Calculated properties

DFT-r2SCAN run on CaNiSi (space group No. 129) finished: density of states within about 0.2 eV of the Fermi level = 0.622 states/eV per atom
DFT (LDA) run on ScSi2 (space group No. 63) finished: density of states within about 0.2 eV of the Fermi level = 0.383 states/eV per atom
DFT-r2SCAN run on SrCaLi2Sn2 (space group P-3m1) finished: density of states within about 0.2 eV of the Fermi level = 0.533 states/eV per atom, shear modulus (Hill average) = 23.88 GPa, Young's modulus (Hill average) = 57.49 GPa, Poisson's ratio (Hill average) = 0.204, longitudinal speed of sound in a polycrystal = 4.071 km/s, transverse speed of sound in a polycrystal = 2.483 km/s
DFT-PBEsol run on CuCoPd2As2 (space group No. 115) finished: density of states within about 0.2 eV of the Fermi level = 0.766 states/eV per atom, spin polarisation near the Fermi level = 7.49 %, largest spin moment on one atom = 0.250 μB
DFT-HSE06 run on TaTi3Sb2P2 (space group No. 156) finished: density of states within about 0.2 eV of the Fermi level = 0.305 states/eV per atom
vdW-DF3-opt1 run on Al2Si (space group No. 129), using the Mg2Si cell parameters finished: density of states within about 0.2 eV of the Fermi level = 0.525 states/eV per atom
DFT-HSE06 run on ScPdCuGe2 (space group No. 119), under biaxial strain of -2.4% in the (001) plane finished: density of states within about 0.2 eV of the Fermi level = 0.292 states/eV per atom, energy relative to the unstrained cell = 8.144 meV/atom, mean in-plane stress, positive in tension = -3.761 GPa
DFT-HSE06 run on MgTaRh2 (space group No. 123) (remark: doubtful: it relaxed to a cell whose proportions differ from the given one's by over 8%) finished: density of states within about 0.2 eV of the Fermi level = 0.404 states/eV per atom, mean Fermi velocity = 6.282 10⁵ m/s